First-principles data

formula & symmetry & functional & energy of formation [eV per atom] \\
\hline
NiGaS2 & P-4m2 & DFT-r2SCAN & -0.6 \\
Li$_{2}$MgIr & No. 215 & DFT-r2SCAN & -0.2 \\
La$_{2}$MnCuN & No. 123 & DFT-r2SCAN & -0.6 \\
ScZr$_{3}$C$_{2}$S$_{2}$ & No. 156 & DFT-r2SCAN & -1.5 \\